DFT results

When a surface O atom (bonded to H and Ti, and to In of the adsorbate; donating an H bond to O; 0.1 Å below the adsorbate-free surface's top heavy atom) beside intact adsorbed InMe3 on hydroxylated anatase TiO2(001) surface (4.7 terminal OH/nm²) (surface concentration Γ = 0.78 nm⁻²) is calculated with HSE06 ΔSCF on r2SCAN+rVV10 geometries (remark: its lab check passed, but had no case like this; the real surface's full reconstruction is left out), the O 1s binding energy (referenced to the vacuum level of the adsorbate-free surface, calibrated to one measured line) is 536.46 eV and the O 1s BE shift from the substrate signal is 0.71 eV.
When BN (space group P6_3/mmc) (hexagonal layered structure stretched along [2-1-10], all other stress components relaxed) is calculated with optB88-vdW (remark: the same calculation in r2SCAN+rVV10 missed its lab check; in r2SCAN+rVV10 an instability sets in before the peak), the ideal tensile strength (ITS, first local maximum in true stress) is 107.5 GPa.